Calculated properties

crystal, space group, system, functional, remark, result
tetragonal In2GaTe2Se, "I4mm, #107", "neutral antisite Se on the Te sublattice (Se_Te) (next to 1 Ga and 5 In), vs. pure elements, 30 atoms/cell", PET-OMat-S (machine-learned potential), -, E_f -0.3 eV
rhombohedral Y2Pd4Sn, "R-3m, #166", -, TM, doubtful: it includes the strain energy of another functional's geometry, heat of formation -0.8 eV atom⁻¹